Computed values

amorphous La2Si2O7, one Ar atom, at one cell's bottleneck, in a ring of 2 La, 2 Si and 4 O atoms, centred 1.89 Å from the nearest atom of the undisturbed glass, closest contact Ar to O 2.49 Å, at the transition state / r2SCAN+rVV10 (remark: a learned potential made the glass; bonds of the glass change) / harmonic wavenumber of the guest with the glass held still (highest mode): 310 cm-1 / harmonic wavenumber of the guest with the glass held still (2nd highest mode): 260 cm-1
vitreous LaAlO3, one N2 molecule, guest stationary in the most stable position of one cell, its centre 2.39 Å from the nearest atom of the empty glass, nearest guest–host pair N–Al at 2.25 Å / r2SCAN+rVV10 (remark: a learned potential made the glass; bonds of the glass change) / harmonic wavenumber of the guest with the glass held still (highest mode): 2450 cm-1 / harmonic wavenumber of the guest with the glass held still (2nd highest mode): 310 cm-1 / harmonic wavenumber of the guest with the glass held still (3rd highest mode): 200 cm-1 / harmonic wavenumber of the guest with the glass held still (4th highest mode): 200 cm-1 / harmonic wavenumber of the guest with the glass held still (5th highest mode): 180 cm-1 / harmonic wavenumber of the guest with the glass held still (6th highest mode): 150 cm-1
amorphous Si40O70 (SiOₓ, x = 1.75), one He atom, at one cell's bottleneck, in a ring of 8 Si and 8 O atoms, centred 2.39 Å from the nearest atom of the undisturbed glass, closest contact He to O 2.48 Å, at the transition state / r2SCAN+rVV10 (remark: the glass is a bond-switching model) / harmonic wavenumber of the guest with the glass held still (highest mode): 310 cm-1 / harmonic wavenumber of the guest with the glass held still (2nd highest mode): 180 cm-1